Computed values

[PBEsol] Fe4Cr3 in C2/m: shortest interatomic distance = 2.353 angstrom
[PBEsol] BaSeO3 in P2_1/m: shortest interatomic distance = 1.717 angstrom